First-principles data

At the LAK on r2SCAN geometries level, an O atom (bonded to 2 In and 2 Zn at 1.93 to 2.28 Å) in amorphous InGaZnO4 of low density (5.24 g/cm³) (defect-free, quenched sample 3) (remark: such values missed their lab check; a learned potential made the glass) shows a quadrupole coupling C_Q of ¹⁷O of -2.11 MHz.